PBE predicts that a Mn-on-Si substitution (site 1 of 3) in ordered Si0.375Ge0.625 in P3m1, no. 156 (on 1 of 12 sublattice sites) has an a-axis length of 3.987 Å, a unit-cell parameter c of 13.12 Å, an average distance from the impurity site to the 4 nearest atoms of 2.428 Å and a change in cell volume per atom of 0.386 %.